Simulation summary

Compound & Symmetry & Case & Theory & Remark & Result \\
\hline
cleavage of CHNH$_2$* into NH$_2$* and CH* on γ-TiAl(110) terminated by Al & - & - & RPBE//rev-vdW-DF2 & not checked against measurements & energy of reaction with all species adsorbed separately -1.35 eV \\
reaction SiN(CH3)2* → N(CH3)2* + Si* on Si-terminated tetragonal MoSi2(112) & - & - & optB88-vdW//rev-vdW-DF2 & not checked against measurements & energy of reaction with all species adsorbed separately -0.43 eV \\
butanal adsorbed on bare Co(0001) & - & non-dissociative adsorption, θ = 1.19 nm⁻² & r2SCAN+rVV10 & this method missed its lab check & adsorption energy E$_{ads}$ (negative = exothermic) -1.35 eV \\
a-InGaZnO$_4$ cooled at a rate of 270 × 10¹² K/s & - & Zn atom (neighbours O at 1.91, 1.95 and 1.96 Å; H at 1.71 Å; nearest metal Zn at 2.81 Å; 1.71 Å from the defect) at interstitial H (charge 0; as H on metal; nearest metals Zn at 1.7 Å, Zn at 1.9 Å, In at 2.7 Å, Ga at 2.9 Å and Ga at 3.1 Å) & DFT (r2SCAN) & a learned potential made the glass; the structure isn't a minimum in HSE06; this form is never the stable one in HSE06 & local s spin magnetization inside the PAW sphere 0.001 electrons; n$_p$↑ − n$_p$↓ within the atomic PAW sphere 0.027 electrons; l = 2 spin population in the atom's PAW augmentation sphere 0.047 electrons \\
amorphous Ga-Zn oxide (Ga:Zn = 1:5) & - & Zn atom (bonded to 4 O at 1.88 to 2.08 Å), defect-free, quenched sample 2 & r2SCAN with semicore states & such values missed their lab check; a learned potential made the glass & ⁶⁷Zn quadrupole coupling constant (C_Q) 31.5 MHz \\
LaCu4P3 & P4/nmm & r2SCAN structure & PBEsol + Boltzmann transport with a constant mean free path & the same calculation in r2SCAN missed its lab check & apparent carrier concentration from the magnitude of the mean Hall coefficient at 295 K 0.611 ×10²² cm⁻³; Hall mobility at 295 K normalized to a 1 nm mean free path 3.34 cm²/Vs \\
Lu6 Mo1 Sb2 & P$\bar{6}$2m & relaxed using the r2SCAN functional & PBEsol + Boltzmann transport with a constant relaxation time & the same calculation in r2SCAN missed its lab check on Hall coefficients for a constant mean free path; without dispersion, so weakly bound layers or chains may lie too far apart; a component's sign depends on the scattering that is assumed; so anisotropic that a polycrystal's value can lie far from the mean & low-field ordinary Hall constant at 295 K for a field applied along the a direction (positive if hole-like) -71.4 ×10⁻¹⁰ m³/C; low-field ordinary Hall coefficient R$_H$ at 295 K for B ∥ c -0.057 ×10⁻¹⁰ m³/C; 295 K ordinary Hall coeff. (low field, avg. over directions, − for electrons, + for holes) -47.6 ×10⁻¹⁰ m³/C \\
dissociative ionization of gaseous Mo(PF$_3$)$_3$ to Mo(PF$_3$)$_2$⁺ + PF$_3$ + 2e⁻ by electron impact & - & - & B2GP-PLYP-D3(BJ)//ωB97X-D3(BJ) & not checked against measurements; a ground state's spin is unsure & minimum energy thermochemically required for the reaction at 0 K 9.88 eV \\
gaseous B(OH) & - & - & PBE0-D3(BJ) & - & d(B-O), centre to ligand 1.296 Å; IAO atomic charge at the B center 0.14 e; q(B) of the central atom from Bader analysis 0.86 e \\
Al(CH$_3$CH(CH$_2$)CH$_3$)F* → Al(CH$_3$CH(CH$_2$)CH$_3$)* + F* on the Al/Ir-terminated IrAl(110) surface & - & - & rev-vdW-DF2 & this method puts whole depositions too far uphill & energy of reaction with all species adsorbed separately 0.85 eV \\
MoCl on Mo(321) & - & - & optB88-vdW//rev-vdW-DF2 & the same calculation in rev-vdW-DF2 missed its lab check; some starts fell apart, so it may be short-lived & formation energy w.r.t. Mo(s) + HCl(g) + H$_2$(g) -1.88 eV \\
the gas-phase dissociative ionization e⁻ + RuCpMe → RuCp + CH3⁺ + 2 e⁻ & - & - & CCSD(T)//ωB97X-D3(BJ) & not checked against measurements; some of this molecule's thresholds have a large triples correction & minimum energy thermochemically required for the reaction at 0 K 12.87 eV \\
*AlH(CH$_3$)$_2$ decomposition to *AlH(CH$_3$) + *CH$_3$ over the Al-terminated (001) facet of θ-phase CuAl$_2$ with CH$_3$ preadsorbed at 6.8 nm⁻² & - & surface cell area 1.46 nm² & RPBE//rev-vdW-DF2 & this method puts whole depositions too far uphill; the surface itself rearranges; the layer rearranges into a higher form than its reference, and a lower one may exist & energy of reaction with all species adsorbed separately 0.27 eV \\
α-gallium nitride & - & point defect $\mathrm{Pb_{Ga}}$, q = +1, n$_{def}$ = 1 × 10²⁰ cm⁻³, no scattering by free carriers & r2SCAN + T-matrix and Boltzmann transport & this method missed its lab check on dopants that give free carriers; the defect's scattering is probably a little low & average rate of phonon scattering by defects at 1 THz from bond-stiffness changes alone 0.016 ns⁻¹; average rate of phonon scattering by defects at 1.5 THz from bond-stiffness changes alone 0.097 ns⁻¹; average rate of phonon scattering by defects at 2 THz from bond-stiffness changes alone 0.36 ns⁻¹; average rate of phonon scattering by defects at 3 THz from bond-stiffness changes alone 3.1 ns⁻¹; average rate of phonon scattering by defects at 4 THz from bond-stiffness changes alone 37 ns⁻¹; average rate of phonon scattering by defects at 6 THz from bond-stiffness changes alone 21 ns⁻¹ \\
HF$_2$⁻ attack on Si(OH)$_3$-Cl in water leading to Si–Cl cleavage & - & 1 M etchant, 3 more waters treated explicitly, associative channel & ωB97M-V/C-PCM//B3LYP-D4 & this method missed its lab check & ΔG‡ at 25 °C (maximum rise in G from the reactants or any prior minimum) 24.5 kJ mol⁻¹; log10 of the per-bond transition state theory rate in s⁻¹ at 25 °C in 1 M etchant 8.5 \\
gas-phase dissociative electron attachment e⁻ + RuEt(CO) → RuEt⁻ + CO & - & - & ωB97M-V//ωB97X-D3(BJ) & not checked against measurements; spin-contaminated & minimum energy thermochemically required for the reaction at 0 K 1.49 eV \\
gas-phase reaction [Ag(Me-amd)]2 → 2 Ag(Me-amd) & - & Me-amd: N,N'-dimethylacetamidinato & ωB97M-V//PBE0-D3(BJ) & not checked against measurements; unsure, as CCSD(T) disagrees & enthalpy of dissociation at 298 K 284.9 kJ mol⁻¹; Gibbs energy change on reaction at 298 K and 1 bar 217 kJ mol⁻¹; Gibbs energy change on reaction at 500 K and 1 bar 170 kJ mol⁻¹; Gibbs energy change on reaction at 700 K and 1 bar 123 kJ mol⁻¹ \\
single gas-phase pair of neutral Be and P atoms & - & most stable electronic state found, plus sign indicates excess positive charge on the P side & scalar-relativistic r2SCAN & - & dipole moment at R = 0.3 Å 0.05 D; dipole moment at R = 0.35 Å 0.29 D; dipole moment at R = 0.4 Å 0.47 D; dipole moment at R = 0.45 Å 0.58 D; dipole moment at R = 0.5 Å 0.65 D; dipole moment at R = 0.6 Å 0.73 D \\
gas-phase dissociative electron attachment e⁻ + AlMe2(hfac) → AlMe2 + hfac⁻ & - & hfac: hexafluoroacetylacetonato & B2GP-PLYP-D3(BJ)//ωB97X-D3(BJ) & not checked against measurements & minimum energy thermochemically required for the reaction at 0 K 1.98 eV \\
the gas-phase dissociative electron attachment e⁻ + Mo(O)MeCl → MoOCl + CH3⁻ & - & - & r2SCAN-D4//ωB97X-D3(BJ) & not checked against measurements & minimum energy thermochemically required for the reaction at 0 K 2.79 eV \\
vapor-phase conversion of GeCl$_4$ and SiH$_3$N(CH$_3$)$_2$ into GeCl$_3$N(CH$_3$)$_2$ and SiH$_3$Cl by exchange of ligands & - & - & r2SCAN-D4//ωB97X-D3(BJ) & not checked against measurements; part of the path wasn't followed, so the barrier may be higher & activation enthalpy at 298 K relative to the separated reactants on the singlet surface 51.6 kJ mol⁻¹ \\
CH$_2$CHCH$_2$(ads) on NiAl(110) with Al/Ni termination & - & - & r2SCAN+rVV10//rev-vdW-DF2 & the same calculation in rev-vdW-DF2 missed its lab check & ΔE$_{form}$ (ref. CH$_4$(g) and H$_2$(g)) 3.13 eV \\
bare Cu(111) & - & reaction HfCp(NMe2)3 → C11H22HfN3* + H* (by C-H scission; HfCp(NMe2)3 = (cyclopentadienyl)tris(dimethylamido)hafnium) at a full inhibitor layer of benzenethiol (bound by PhSH → C6H5S* + ½ H2; 5.4 per nm²), 1.48 nm² cell & r2SCAN+rVV10 & not checked against measurements; a surface atom is drawn up, over an unknown barrier; from a constrained structure, not a true saddle; its electronic state is in doubt & E$_{TS}$ − E(separated reactants) 3.28 eV; reaction barrier from the adsorbed state 3.93 eV; TS energy on the inhibited surface relative to that on the uninhibited surface, each at its best site 3.92 eV \\
gaseous AlH2(NMe2) & - & name: (dimethylamido)dihydridoaluminium & PBE0-D3(BJ)//ωB97X-D3(BJ) & - & ionization energy without geometry relaxation 8.41 eV \\
clean W(110) surface after uptake of 7.1 H atoms/nm² & - & reaction 1/2 H2(g) → H(surface), 0.85 nm² surface cell & RPBE//r2SCAN+rVV10 & r2SCAN+rVV10 missed its lab check & ΔE$_r$ averaged over coverage from 0 to this value -0.60 eV; mean differential reaction energy over the coverage step from 4.7 per nm² to this coverage -0.59 eV \\
amorphous multicomponent oxide with In, Ga and Zn cations in a mole ratio of 2:2:1 & - & O atom (neighbours Ga at 1.82 Å (which has 4 O), Zn at 2.04 Å (5 O), In at 2.20 Å (6 O)), melt-quench model no. 1, without defects & DFT (r2SCAN) & not checked against measurements; a learned potential made the glass & O 1s BE shift (initial state only) vs. mean O BE of the defect-free film 0.28 eV \\
tetragonal rutile tin dioxide & - & point defect $\mathrm{B_{O}}$ & DFT (r2SCAN) & this charge state isn't settled & nearest-neighbour distance d$_{NN}$ of B (neighbour: O), charge +2 1.46 Å; off-center displacement of B (charge state +2) 3.08 Å \\
non-polar orthorhombic (Pbcn) HfO2 with Al on 6.25% of the cation sites, compensating vacancies on 1.56% of the O sites and uncompensated vacancies on 1.56% of the O sites & - & relaxed lattice parameters and positions (zero stress), one Hf$_{30}$Al$_2$O$_{62}$ SQS, no configurational averaging & HSE06 on r2SCAN+rVV10 geometries & not checked against measurements & energy relative to the polar orthorhombic Pca2_1 phase 15.2 meV per formula unit \\
amorphous W72Si18N10 & - & melt-quenched, atoms at rest & LDA + Kubo-Greenwood on PBEsol geometries & the same calculation in r2SCAN missed its lab check on glasses; a learned potential made the glass & ρ(T → 0) 154 μΩ-cm \\
reaction SiO* → O* + Si* on Ru/Si-terminated CsCl-type RuSi(110) & - & - & RPBE//rev-vdW-DF2 & - & E$_{TS}$ relative to the gas-phase reactant -0.41 eV \\
the gas-phase dissociation MoO2Cl(NEtMe) → MoOCl(NEtMe) + O & - & - & r2SCAN-D4//ωB97X-D3(BJ) & not checked against measurements; a ground state's spin is unsure & BDE at 0 K 6.80 eV \\
parallel-stacked 5-layer WS$_2$ with an AbA BcB AbA BcB AbA sequence & - & sites labeled bottom to top, uppercase for anions and lowercase for cations & rev-vdW-DF2 & not checked against measurements & valence band maximum with respect to the top-surface vacuum level -5.323 eV; E$_C$ − E$_{vac}$,top -4.238 eV \\